Calculated properties

Formula	System	Functional	Remark	Result
bare Si(100) in the p(2×2) buckled-dimer reconstruction	Cl atom (bonded to Si of the surface; one of 2 alike) of intact adsorbed InCl3, coverage = 0.85/nm2	r2SCAN ΔSCF on r2SCAN+rVV10 geometries	its lab check passed, but had no case like this; partly dissociated, with a bond stretched by over 18%; at best metastable, as a reacted form is lower	core-level Cl 2p3/2 binding energy (from the vacuum level of the adsorbate-free surface, calibrated to one measured line) 204.15 eV
Al2O3 (amorphous, bare surface)	Cl atom (in Cl2Si; bonded to Si; one of 2 alike) of reacted SiCl4 (split into Cl2Si (on O) and 2 × Cl (on Al)), coverage = 0.90/nm2	r2SCAN ΔSCF on r2SCAN+rVV10 geometries	its lab check passed, but had no case like this; one small patch, and a learned potential made the glass; other products may be lower	core-level Cl 2p3/2 binding energy (from the vacuum level of the adsorbate-free surface, calibrated to one measured line) 206.52 eV
clean (111) surface of copper	Cl atom (in Cl3MoO; bonded to Mo, and to 2 Cu of the surface) of reacted MoOCl4 (split into Cl3MoO (on Cu) and Cl (on Cu)), coverage = 1.14/nm2	PBEsol ΔSCF on r2SCAN+rVV10 geometries	its lab check passed, but had no case like this; other products may be lower	core-level Cl 2p3/2 binding energy (from the Fermi level, calibrated to one measured line) 198.52 eV
clean (110) surface of molybdenum	Cl atom (bonded to 3 Mo of the surface) of the adsorbed product of the step MoCl5 → MoCl4* + Cl*, coverage = 0.89/nm2	RPBE ΔSCF on r2SCAN+rVV10 geometries	its lab check passed, but had no case like this; the product may have lower forms	core-level Cl 2p3/2 binding energy (from the Fermi level, calibrated to one measured line) 199.36 eV